Zn₂STe (space group P4̄m2, tetragonal) | HSE06 hybrid DFT | formation enthalpy -0.7 eV/atom
In₃LiSc₃Si₂ (space group P6̄2m, hexagonal) | BEEF-vdW | formation enthalpy -0.4 eV/atom
RuCu3 (space group I4/mmm) | DFT (PBEsol) | formation enthalpy 0.3 eV/atom
Ti₃NbGe₂ (space group I4mm, tetragonal) | vdW-DF3-opt2 | formation enthalpy -0.6 eV/atom